HSE predicts that SmBiTe₃ (R3m) (remark: 4f levels left out) has a calculated electronic band gap of 1.4 eV. HSEsol gives CaMg₇Cd₁₆Se₁₆S₈ (Pm) a calculated electronic band gap of 2.4 eV. HSE gives In7GaAs8 (F-43m) a calculated electronic band gap of 0.4 eV. HSE predicts that Cu₄HfTe₄ (I4̄2m) has a calculated electronic band gap of 2.0 eV. G0W0 with spin-orbit coupling gives pyrite-type ZnSe₂ a calculated electronic band gap of 1.7 eV. HSEsol predicts that Sc₄Ti₃O₁₂ (P1̄) has a calculated electronic band gap of 4.6 eV. GW (G0W0 from r²SCAN) predicts that NaSi (C2/c) (start: r²SCAN) has a calculated electronic band gap of 2.0 eV. HSE gives CuAlSeS (Cc) a calculated electronic band gap of 2.7 eV. HSE predicts that Al₂SbAs (I4̄2d) has a calculated electronic band gap of 1.8 eV. r²SCAN gives ZrWMo (Imma) a calculated electronic band gap of 0.0 eV. r²SCAN predicts that Ti₃WMo₂B₄ (Amm2) has a calculated electronic band gap of 0.0 eV. r²SCAN gives In₂Ti₂O₇ (Pnma) (no spin) a calculated electronic band gap of 1.6 eV.